First-principles data

formula  symmetry  functional  remark  highest phonon wavenumber at q = 0 (without LO–TO splitting) [1/cm]
GaBP2  P3m1  GGA-PBEsol  without LO-TO splitting  707